pristine (110) facet of rutile-type TiO2, surface Ti atom (bonded to 5 O, and to O of the adsorbate; 1.0 Å below the adsorbate-free surface's top heavy atom) beside the adsorbed product of the step MeOH → OMe* + H* (MeOH dissociates at a bond to H), coverage 0.87 per nm² by r2SCAN ΔSCF on r2SCAN+rVV10 geometries (remark: its calibration, in a metal, may not carry over; the product may have lower forms; less sure, as electrons probably drifted into a level that the hole pulls down; less sure for a transition metal in a compound) -> binding energy E_b of the titanium 2p3/2 level with respect to the vacuum level of the surface without adsorbates (calibrated to one measured line) 463.82 eV
Al_Co at the Si-terminated CoSi2(111)/Si-terminated 3C-SiC(111) coincidence interface, substituting for Co 1.2 Å from the interface plane, one solute atom per 1.10 nm², matched at 9:13 surface cells, rotated by 13.9°, SiC strained by 1.5% and 1.5% by r2SCAN meta-GGA (remark: not checked against measurements; an idealized interface, with no sites tried inside the SiC) -> E_seg relative to a substitutional site in bulk CoSi2 (negative if bound) -0.85 eV
amorphous In-Zn oxide (In:Zn = 1:2), Zn atom (neighbours O at 1.99, 2.00 and 2.01 Å; H at 1.61 Å; nearest metal Zn at 3.05 Å; 1.61 Å from the defect) at interstitial H (charge -1; as H on metal; nearest metals Zn at 1.6 Å, Zn at 1.8 Å, Zn at 2.5 Å, In at 2.9 Å and Zn at 3.3 Å) by r2SCAN meta-GGA (remark: such values missed their lab check; a learned potential made the glass; usually not the lowest form at this charge; the sign means little, as η is near 1) -> QCC C_Q for Zn-67 10.0 MHz, quadrupole asymmetry parameter η 0.91
NiAl (nickel monoaluminide) (Pm-3m), random distribution of Nb on the Al sublattice, 2.8 per 100 lattice sites, or 6% of the Al sites, begun with parallel moments by DFT (PBEsol) -> smallest nearest-neighbour separation between niobium atoms 2.86 Å, d_min(Nb–Al) 2.85 Å, d_min(Nb–Ni) 2.50 Å, smallest nearest-neighbour separation between aluminum atoms 2.79 Å, d_min(Al–Ni) 2.42 Å, smallest nearest-neighbour separation between nickel atoms 2.77 Å
a-GaZnO (Ga:Zn = 1:2), O atom (neighbours Ga at 1.86 Å (which has 4 O), Ga at 1.91 Å (3 O), Zn at 1.99 Å (4 O); 2.02 Å from the defect) at an O vacancy (charge 0; the missing O was bonded to 1 Ga and 3 Zn; nearest metals Ga at 1.4 Å, Zn at 2.0 Å, Zn at 2.4 Å, Zn at 2.5 Å and Ga at 3.4 Å), 1 eV broadening, energy scale calibrated to ZnO's measured peak by r2SCAN with half a core hole (remark: such values missed their lab check; a learned potential made the glass; includes a lasting rearrangement of the glass) -> onset energy of the oxygen K-edge NEXAFS spectrum at the 0.25 Mb level 532.46 eV, spectral centroid E_c of the oxygen K-edge absorption in the range 528 to 548 eV 538.75 eV, position of the 1st of 4 absorption peaks at the O K edge 534.7 eV, energy of the 2nd of 4 maxima in the oxygen K-edge X-ray absorption spectrum 536.8 eV, O K-edge XANES peak position (peak 3 of 4) 538.7 eV, X-ray absorption peak energy E_p (O K edge, 4th of 4 peaks) 545.2 eV
3C-silicon carbide, vacancy–carbon complex (V_{Si}–C_{Si}), 3C polytype, charge -1, spin 3/2, about Cs symmetry by r2SCAN on HSE06 geometries (remark: such values missed their lab check; not corrected for spin contamination; values under 150 MHz may be the supercell's) -> ZFS parameter D (spin-spin only) -415 MHz, spin-spin ZFS parameter abs(E_SS) 112 MHz
gas-phase ion-pair formation e⁻ + MgCl(NEtMe) → MgCl⁻ + NEtMe⁺ (rearranged) + e⁻ by CCSD(T)//ωB97X-D3(BJ) (remark: not checked against measurements) -> reaction threshold energy from thermochemistry at 0 K 6.67 eV
wurtzite beryllium oxide (P63mc), beryllium-site lanthanum (La_{Be}), charge +1, no free-carrier scattering, 1e20 defects/cm³ by PBEsol (partly with r2SCAN force constants) + T-matrix and Boltzmann transport (remark: the same calculation in r2SCAN missed its lab check on dopants that give free carriers) -> ⟨τ_ph-def⁻¹⟩ at 3 THz (mass difference only) 53 ns⁻¹, ⟨τ_ph-def⁻¹⟩ at 4 THz (mass difference only) 740 ns⁻¹, ⟨τ_ph-def⁻¹⟩ at 6 THz (mass difference only) 99 ns⁻¹, ⟨τ_ph-def⁻¹⟩ at 8 THz (mass difference only) 51 ns⁻¹, ⟨τ_ph-def⁻¹⟩ at 12 THz (mass difference only) 54 ns⁻¹, ⟨τ_ph-def⁻¹⟩ at 16 THz (mass difference only) 68 ns⁻¹
α-alumina (R-3c), magnesium–lanthanum complex (Mg_{Al}–La_{Al}), charge -1, atom: O with 2 Al at 1.78 to 1.89 Å, 1 Mg at 2.00 Å and 1 La at 2.12 Å, 2.0 Å from the defect by r2SCAN meta-GGA -> ground-state partial charge on oxygen from Bader analysis -1.54 e, Δq_Bader(O) relative to the pristine bulk 0.13 e
step RuCl4(ad) + Al(ad) → RuCl3(ad) + AlCl(ad) on the Al/Ru termination of RuAl(110) by rev-vdW-DF2 -> r(Ru···Cl) of the scissile bond in the transition structure 2.66 Å, Cl–Al distance in the transition state, forming bond 2.54 Å, imaginary frequency of the transition state (magnitude, rigid slab) 101 cm-1, total net Bader charge of the adsorbed species in the TS geometry -0.99 e, ZPE difference between transition state and initial state -0.05 eV
Ni2Si (dinickel silicide) (Pnma), free-standing [100] NW (diameter 0.64 nm), 15 atoms per repeat, as Ni10Si5, 300 K, current along the wire by RPBE on rescaled r2SCAN geometries (remark: not checked against measurements; partly reconstructed from the ideal cut; functionals differ widely on its moments) -> ballistic-limit conductance (chemical potential shift Δμ = -0.2 eV) 2.26 G₀, ballistic-limit conductance (chemical potential shift Δμ = -0.1 eV) 1.73 G₀, ballistic-limit conductance (chemical potential shift Δμ = +0.1 eV) 2.55 G₀, ballistic-limit conductance (chemical potential shift Δμ = +0.2 eV) 2.99 G₀
AlN(10-10) surface with each top-layer Al capped by one NH2 and each top-layer N by one H, band of the bend of NH bonded to three Al (the lower in wavenumber of 2 such; one mode per cell) at the reacting site before the step N-H* + MoO2Cl2 → N-MoO2Cl* + HCl, 0.9 nm² cell by r2SCAN+rVV10 (remark: not checked against measurements) -> out-of-plane IR intensity per cell 1.0 km/mol